First-principles data

DFT (PBEsol) predicts that the magnesium cadmium oxide Mg3CdO4 (P-43m, #215) has a mean electron effective mass of 0.28 m_e.
DFT (PBE) gives Lu2VAsO8 (I-4m2) a mean electron effective mass of 2.30 m_e.
DFT (PBE) gives the lithium silver bromide LiAg2Br3 (Cmmm, #65) a mean electron effective mass of 0.22 m_e.
DFT (PBE) gives CsAuI2Cl (I4/mmm, #139) a mean electron effective mass of 0.21 m_e.
DFT (PBEsol) predicts that Mg3ZnSO3 (Amm2, #38) has a mean electron effective mass of 0.27 m_e.
DFT (PBEsol) predicts that KNa3Te2O6 (P-3, #147) has a mean electron effective mass of 1.54 m_e.
r2SCAN+D3(BJ) predicts that BiSb3Se2Te4 (Pm, #6) has a mean electron effective mass of 0.21 m_e.
LAK predicts that SnSiO4 (Pc, #7) has a mean electron effective mass of 0.53 m_e.